r²SCAN+rVV10 predicts that a vacuum-separated ZrO2 (-111) slab containing 6 cation layers and constructed from the monoclinic structure (space group P21/c) (2 H2O per face per 44 Å² cell, 2 La_Zr and 1 O vacancy, second-layer cation dopants) (remark: not checked against measurements) has an average effective coordination number of La of 7.05, an average length of the bonds formed by lanthanum of 2.406 Å, a mean QTAIM charge of La of 2.13 e, a smallest lanthanum–lanthanum spacing of 3.69 Å, a min. V_O–La spacing of 3.48 Å and an average change in bond vectors far from the dopants of 0.06 Å. r²SCAN+rVV10 predicts that an isolated slab of 6 cation layers cleaved from bulk Fm-3m fluorite CeO2 parallel to (111) (p(1×2), clean surfaces, 2 La on Ce sites plus 1 O vacancy per 102 Å², dopants one cation layer below the surface) (remark: not checked against measurements) has an average effective coordination number of La of 7.85, an average length of the bonds formed by lanthanum of 2.469 Å, a mean QTAIM charge of La of 2.16 e, a smallest lanthanum–lanthanum spacing of 3.84 Å, a min. V_O–La spacing of 4.45 Å and an average change in bond vectors far from the dopants of 0.00 Å.